Calculated properties

- Si dangling bond (backed by two Si and one O) with added Br near the interface of SiO2 on Si0.75Ge0.25(001) strained to Si, within Si0.75Ge0.25, 0.8 Å from interface no. 2: r2SCAN (remark: one site in one model; the site was built around H, so may be tight; a lower structure may be missing; not checked against measurements) energy released on binding a free Br atom, with the defect in charge state 0 both before and after 1.66 eV, Br BE w.r.t. isolated atom (Fermi level at Si0.75Ge0.25 VB maximum, positive = bound) 1.60 eV, binding energy relative to an isolated Br atom with the Fermi level at midgap of Si0.75Ge0.25 (positive = bound) 1.66 eV, Br removal energy referenced to the free atom at EF = Ev + Eg of Si0.75Ge0.25 (positive if bound) 1.66 eV